DFT results

Calculations on Ca4GeO6 (R-3c) with r2SCAN meta-GGA yield a compression modulus of 123 GPa.
With r2SCAN meta-GGA, we obtain for Sr3AlO (Pm-3m) a largest atom-resolved magnetic moment of 0.29 μ_B, a μ0M of 0.00 T, an unsigned degree of spin polarisation at EF of 0.00 % and an energy advantage of parallel spin alignment over the best alternative arrangement of -11 meV per magnetic atom.
Calculations on Ba3OTe2 (P4/nmm) with HSE06 hybrid DFT yield a calculated minimum direct energy gap of 2.50 eV.
Calculations on ScSbS3 (Pnma) with r²SCAN+rVV10 yield a volume of 23.0 Å³/atom.